Simulation summary

According to PBEsol, AlCd$_{2}$Ca$_{2}$As (space group P$\bar{6}$, hexagonal) (+1% biaxial strain in the (0001) plane) has a cell parameter a of 7.510 Å, a c lattice constant of 8.588 Å, a calculated density of 4.832 g/cm3, an avg. NN distance r$_{NN}$ of 2.886 Å, a minimum first-shell coordination distance d$_{min}$ of Al of 2.749 Å and a longest Al–neighbour distance in the first coordination sphere of 3.160 Å.
According to PBE+D3(BJ), GaTlSSe (space group P$\bar{6}$m2, hexagonal) (-1% uniaxial strain along [1-100]) has a cell parameter a of 3.861 Å, a c lattice constant of 15.92 Å, a calculated density of 6.184 g/cm3, an avg. NN distance r$_{NN}$ of 2.530 Å, a minimum first-shell coordination distance d$_{min}$ of Se of 2.499 Å and a longest Se–neighbour distance in the first coordination sphere of 2.507 Å.